r2SCAN on r2SCAN+rVV10 geometries gives a C atom (in C2H6Ga; bonded to 3 H and Ga; one of 2 alike) of the adsorbed product of the step N-H* + GaMe3 → N-GaMe2* + CH4 on (111) face of TiN with NH filling all positions of the missing next nitrogen layer (coverage 1.08 per nm²) (remark: an idealized termination; the product may have lower forms) a net Bader charge of the carbon atom in the ground state of -0.43 e and a range of initial-state C 1s core-level shifts among like atoms (max − min) of 0.08 eV.

r2SCAN on r2SCAN+rVV10 geometries gives a C atom (in C3H9Si; bonded to 3 H and Si; one of 3 alike) of reacted SiMe3Cl (split into C3H9Si (on O) and Cl (on W)) on O-covered W(110) (0.50 ML, threefold sites, 2×1) (coverage 0.88 per nm²) (remark: other products may be lower) a net Bader charge of the carbon atom in the ground state of -0.78 e, a Bader atomic charge q(C) in the core-hole final state, hole charge counted of -1.45 e, an extra electrons in the adsorbate's Bader volumes with the core hole relative to the ground state (overestimate of charge transfer) of 0.25 and a range of initial-state C 1s core-level shifts among like atoms (max − min) of 0.12 eV.

r2SCAN on r2SCAN+rVV10 geometries gives a C atom (in C5H5FeO3; bonded to H, O and 2 C; one of 2 alike) of the adsorbed product of the step O-Fe(C5H5)* + O3 → O-Fe(C5H5O3)* (earlier: FeCp2 binds at O-H and loses Cp as CpH) on α-cristobalite SiO₂(101) surface with 4.9 single silanol groups per nm² (coverage 0.61 per nm²) (remark: the product may have lower forms; less sure, as electrons probably drifted into a level that the hole pulls down) a Bader atomic charge q(C) in the core-hole final state, hole charge counted of -0.56 e and an extra electrons in the adsorbate's Bader volumes with the core hole relative to the ground state (overestimate of charge transfer) of 0.13.

r2SCAN on r2SCAN+rVV10 geometries gives a C atom (bonded to O and 2 C, and to Ge of the surface) of intact adsorbed acetone on clean Ge(100)-p(2×2) with buckled dimers (coverage 0.78 per nm²) a net Bader charge of the carbon atom in the ground state of 0.35 e, a Bader atomic charge q(C) in the core-hole final state, hole charge counted of -0.61 e and an extra electrons in the adsorbate's Bader volumes with the core hole relative to the ground state (overestimate of charge transfer) of 0.64.

r2SCAN on r2SCAN+rVV10 geometries predicts that a C atom (bonded to O and 2 C, and to As of the surface) of intact adsorbed hexafluoroacetylacetone (enol) on pristine In₀.₅Ga₀.₅As(110) (coverage 0.69 per nm²) (remark: the alloy is an ordered stand-in) has a net Bader charge of the carbon atom in the ground state of 0.47 e, a Bader atomic charge q(C) in the core-hole final state, hole charge counted of -0.50 e and an extra electrons in the adsorbate's Bader volumes with the core hole relative to the ground state (overestimate of charge transfer) of 0.60.

DFT-r2SCAN predicts that migration of the carbon interstitial in hexagonal osmium (P6₃/mmc, No. 194) (at the highest saddle for diffusion along [001], C next to 3 Os) has a C Bader charge of -0.64 e and a V_Bader(C) of 6.8 Å³.

r2SCAN on r2SCAN+rVV10 geometries predicts that a C atom (in C8H13Pt; bonded to 3 C and Pt) of the adsorbed product of the step Pt(MeCp)Me3 → Pt(MeCp)Me2* + Me* on clean Cu(111) (coverage 1.14 per nm²) (remark: the product may have lower forms) has a net Bader charge of the carbon atom in the ground state of -0.11 e, a Bader atomic charge q(C) in the core-hole final state, hole charge counted of -1.22 e and an extra electrons in the adsorbate's Bader volumes with the core hole relative to the ground state (overestimate of charge transfer) of 0.69.

r2SCAN on r2SCAN+rVV10 geometries predicts that a C atom (in C5H16NSi, which has no bond to the surface; bonded to 3 H and Si; C-Si 1.86 Å) of reacted SiMe3(NMe2) (turned into C5H16NSi (with H from the slab, with no bond to the surface)) on GaAs(100)-(2×2), ending in As dimers with one H each (coverage 0.78 per nm²) (remark: other products may be lower) has a net Bader charge of the carbon atom in the ground state of -0.69 e, a Bader atomic charge q(C) in the core-hole final state, hole charge counted of -1.40 e and an extra electrons in the adsorbate's Bader volumes with the core hole relative to the ground state (overestimate of charge transfer) of 0.13.

r2SCAN on r2SCAN+rVV10 geometries gives a C atom (in C4H10AlO; bonded to 3 H and Al) of the adsorbed product of the step O-H* + AlMe2(OiPr) → O-AlMe(OiPr)* + CH4 on hydroxyl-covered hexagonal La₂O₃(0001) bearing 10.0 OH groups per square nanometer (coverage 0.83 per nm²) (remark: one of several forms of this termination; the surface is metastable, as it has a lower form; the product may have lower forms) a net Bader charge of the carbon atom in the ground state of -0.70 e.

DFT-r2SCAN predicts that an iridium interstitial in 4H-silicon carbide (4H polytype, charge +3, atom: C with 4 Si at 1.92 to 2.02 Å and 1 Ir at 2.21 Å, 2.2 Å from the defect) has a net Bader charge on C in the ground state of -2.35 e and a Δq_Bader(C) relative to the pristine bulk of 0.38 e.

r2SCAN on r2SCAN+rVV10 geometries predicts that a C atom (bonded to 2 H, C and Ga; one of 2 alike) of intact adsorbed GaEt3 on bare monoclinic HfO2(001) (coverage 0.95 per nm²) (remark: the surface is metastable, as it has a lower form) has a net Bader charge of the carbon atom in the ground state of -0.33 e, a Bader atomic charge q(C) in the core-hole final state, hole charge counted of -1.14 e, an extra electrons in the adsorbate's Bader volumes with the core hole relative to the ground state (overestimate of charge transfer) of 0.13 and a range of initial-state C 1s core-level shifts among like atoms (max − min) of 0.10 eV.

r2SCAN on r2SCAN+rVV10 geometries predicts that a C atom (in C6H16NSi; bonded to 3 H and C; one of 4 alike) of reacted SiH3(NiPr2) (split into C6H16NSi (on O) and H (on Zn)) on hydroxylated wurtzite ZnO(0001), with 5.6 bridging OH per nm² (coverage 0.92 per nm²) (remark: the slab has an unscreened polarization field; other products may be lower) has a net Bader charge of the carbon atom in the ground state of 0.02 e, a Bader atomic charge q(C) in the core-hole final state, hole charge counted of -1.09 e, an extra electrons in the adsorbate's Bader volumes with the core hole relative to the ground state (overestimate of charge transfer) of 0.10 and a range of initial-state C 1s core-level shifts among like atoms (max − min) of 0.30 eV.

r2SCAN on r2SCAN+rVV10 geometries gives a C atom (bonded to 2 H and 2 C; C-C 1.49 to 1.53 Å) of intact adsorbed Ru(EtCp)2 on pristine (0001) facet of β-phase Si₃N₄ (coverage 0.67 per nm²) (remark: the surface is metastable, as it has a lower form; partly dissociated, with a bond stretched by over 18%) a net Bader charge of the carbon atom in the ground state of 0.05 e, a Bader atomic charge q(C) in the core-hole final state, hole charge counted of -1.11 e and an extra electrons in the adsorbate's Bader volumes with the core hole relative to the ground state (overestimate of charge transfer) of 0.22.

r2SCAN on r2SCAN+rVV10 geometries gives a C atom (bonded to H and 2 C, and to Ni of the surface) of intact adsorbed Ru(EtCp)2 on bare NiSi (010) substrate (Pnma axes, b < a, c) (coverage 0.44 per nm²) (remark: the thin slab distorts; the surface is metastable, as it has a lower form; partly dissociated, with a bond stretched by over 18%) a net Bader charge of the carbon atom in the ground state of -0.09 e, a Bader atomic charge q(C) in the core-hole final state, hole charge counted of -1.27 e and an extra electrons in the adsorbate's Bader volumes with the core hole relative to the ground state (overestimate of charge transfer) of 0.77.

r2SCAN on r2SCAN+rVV10 geometries gives a C atom (in C4H10AlO; bonded to 3 H and C; one of 2 alike) of the adsorbed product of the step O-H* + AlMe2(OiPr) → O-AlMe(OiPr)* + CH4 on hydroxylated β-Ga₂O₃(010) surface with 5.8 terminal and 5.8 bridging OH groups per nm² (coverage 0.73 per nm²) (remark: the product may have lower forms) a net Bader charge of the carbon atom in the ground state of 0.08 e, a Bader atomic charge q(C) in the core-hole final state, hole charge counted of -1.09 e, an extra electrons in the adsorbate's Bader volumes with the core hole relative to the ground state (overestimate of charge transfer) of 0.11 and a range of initial-state C 1s core-level shifts among like atoms (max − min) of 0.13 eV.

r2SCAN on r2SCAN+rVV10 geometries predicts that a C atom (in C5CrO5; bonded to O and Cr; one of 5 alike) of the adsorbed product of the step Cr(CO)6 → Cr(CO)5* + CO on hydroxyl-covered (0001) face of alpha-Al₂O₃ bearing 15.3 bridged OH groups per square nanometre (coverage 0.73 per nm²) (remark: the product may have lower forms; less sure, as electrons probably drifted into a level that the hole pulls down) has a Bader atomic charge q(C) in the core-hole final state, hole charge counted of 0.37 e and an extra electrons in the adsorbate's Bader volumes with the core hole relative to the ground state (overestimate of charge transfer) of 0.15.